DFT results

| compound | space group | system | functional | remark | result |
|---|---|---|---|---|---|
| interface between Si4O5N2 and Si(001) | - | Si dangling bond (backed by three Si, a model of the Pb1 centre) near the interface, 1.0 Å into the Si from interface 2, total charge +1, reaction: Si-H + H on an anion → bare Si + H2 | HSE06 hybrid DFT | one path at one site in one model; the H2 is bound to the site; this method missed its lab check | IS energy vs. isolated DB⁰ + H2(g) + h⁺ at the Si VBM -0.46 eV; transition-state energy ETS referenced to an isolated neutral DB, H2(g) and a hole at the silicon valence band edge 0.09 eV; final-state energy minus the summed energies of the lone neutral dangling bond, gas-phase H2 and a hole at the Si valence band edge -0.02 eV |
| amorphous 2:1:1 indium-gallium-zinc oxide | - | Zn atom (bonded to 4 O; 3.07 Å from the defect) at interstitial H (charge -1; as a hydroxyl; nearest metals Ga at 2.5 Å, Ga at 2.6 Å, In at 2.8 Å, Ga at 3.1 Å and Ga at 3.1 Å) | r2SCAN meta-GGA | such values missed their lab check; a learned potential made the glass; it may ionize in a larger cell; metals trap two of the electrons, and in HSE06 such forms are almost never as stable as charge +1; includes a lasting rearrangement of the glass | ⁶⁷Zn C_Q 19.7 MHz; asymmetry parameter of the nuclear quadrupole interaction 0.65 |
| B-Ta2O5 | - | magnesium dopant on a tantalum site | HSE06 hybrid DFT | this charge state isn't settled | dNN(Mg–O) at q = +1 2.00 angstrom; displacement of Mg from the lattice site in charge state +1 0.31 angstrom; dNN(Mg–O) at q = 0 2.00 angstrom; displacement of Mg from the lattice site in charge state 0 0.38 angstrom; dNN(Mg–O) at q = -3 1.96 angstrom; displacement of Mg from the lattice site in charge state -3 0.07 angstrom |
| bixbyite In2O3 | Ia-3 | Mn on In's site, charge 0, spin 2, on the In site with 6 O at a mean 2.19 Å, about C2 symmetry, nucleus: In with 6 O at 2.13 to 2.28 Å, 3.77 Å from the atom with the most spin, mean of 2 alike | r²SCAN on HSE06 geometries | the isotropic part lacks core polarization | isotropic hyperfine coupling constant a_iso for ¹¹⁵In 12.8 MHz; ¹¹⁵In dipolar hyperfine coupling T (A∥ = A_iso + 2T) 0.65 MHz |